Compound & System & Theory & Remark & Result \\
\hline
the gas-phase oxidative addition MoI4 + N2H4 → Mo(NH2)2I4 & - & PW6B95-D3(BJ)//ωB97X-D3(BJ) & the same calculation in ωB97M-V missed its lab check on activation energies; a lower saddle may exist & transition-state enthalpy at 298 K (relative to the separated reactants, triplet path, step 2 of 2) 55.2 kJ/mol \\
the gas-phase protolysis WHCp2F + HF → WCp2F2 + H2 & - & r2SCAN-D4//ωB97X-D3(BJ) & the same calculation in ωB97M-V missed its lab check on activation energies; DFT didn't confirm the whole path; part of the path wasn't followed, so the barrier may be higher & transition-state enthalpy at 298 K (relative to the separated reactants, singlet path) 122.9 kJ/mol \\
gas-phase formation of ReHF5 and Al(CH3)2F from ReF6 and AlH(CH3)2 via ligand exchange & - & PW6B95-D3(BJ)//ωB97X-D3(BJ) & not checked against measurements; strong spin-orbit coupling is left out & transition-state enthalpy at 298 K (relative to the separated reactants, doublet path, step 2 of 2) -135.9 kJ/mol \\
the gas-phase ligand exchange Ta(N(CH3)2)5 + AlH(CH3)2 → TaH(N(CH3)2)4 + Al(N(CH3)2)(CH3)2 & - & ωB97M-V//ωB97X-D3(BJ) & not checked against measurements & transition-state enthalpy at 298 K (relative to the separated reactants, singlet path, step 2 of 2) -128.6 kJ/mol \\
gas-phase reaction Ru(C2H5)Cp(CO)2 + Si(OH)(OSiH3)3 → Ru(OSi(OSiH3)3)Cp(CO)2 + C2H6 & second reactant: a molecular model of a lone silanol; surface modeled: silica & ωB97M-V//ωB97X-D3(BJ) & not checked against measurements; a lower saddle may exist & transition-state enthalpy at 298 K (relative to the separated reactants, singlet path, step 1 of 2) 111.8 kJ/mol \\
gas-phase formation of MoClI3 and BCl2I from MoI4 and BCl3 via ligand exchange & - & ωB97M-V//ωB97X-D3(BJ) & not checked against measurements & transition-state enthalpy at 298 K (relative to the separated reactants, triplet path, step 2 of 2) 34.1 kJ/mol \\
gas-phase formation of HfBrF3 and BBr2F from HfF4 and BBr3 via ligand exchange & - & CCSD(T)//ωB97X-D3(BJ) & not checked against measurements; part of the path wasn't followed, so the barrier may be higher; its basis overbinds saddles with such heavy atoms, so the barrier is probably too low & transition-state enthalpy at 298 K (relative to the separated reactants, singlet path) -12.0 kJ/mol \\
the gas-phase protolysis Ti(N(CH3)2)3Cp + HI → Ti(N(CH3)2)2CpI + HN(CH3)2 & - & r2SCAN-D4//ωB97X-D3(BJ) & the same calculation in ωB97M-V missed its lab check on activation energies & transition-state enthalpy at 298 K (relative to the separated reactants, singlet path, step 2 of 2) -89.7 kJ/mol \\
gas-phase oxidative addition of CH4 to Ir(Me-amd)(CO) to give IrH(Me-amd)(CH3)(CO) & Me-amd: N,N'-dimethylacetamidinate & PW6B95-D3(BJ)//ωB97X-D3(BJ) & the same calculation in ωB97M-V missed its lab check on activation energies & transition-state enthalpy at 298 K (relative to the separated reactants, singlet path, step 2 of 2) -59.2 kJ/mol \\
gas-phase ligand exchange Ti(N(CH3)2)3Cp + Zn(C2H5)2 → Ti(N(CH3)2)2(C2H5)Cp + Zn(N(CH3)2)(C2H5) & - & r2SCAN-D4//ωB97X-D3(BJ) & not checked against measurements; part of the path wasn't followed, so the barrier may be higher & transition-state enthalpy at 298 K (relative to the separated reactants, singlet path) 72.1 kJ/mol \\
gas-phase formation of CoCl(CO)3 and Ti(CH2CHCH2)Cl3 from Co(CH2CHCH2)(CO)3 and TiCl4 via ligand exchange & - & r2SCAN-D4//ωB97X-D3(BJ) & not checked against measurements & transition-state enthalpy at 298 K (relative to the separated reactants, singlet path, step 2 of 2) 140.7 kJ/mol \\
gas-phase formation of MoO2(CH3)2 and Al(CH3)2Cl from MoO2(CH3)Cl and Al(CH3)3 via ligand exchange & - & r2SCAN-D4//ωB97X-D3(BJ) & not checked against measurements; the saddle lies below the separated products; part of the path wasn't followed, so the barrier may be higher & transition-state enthalpy at 298 K (relative to the separated reactants, singlet path) -41.6 kJ/mol \\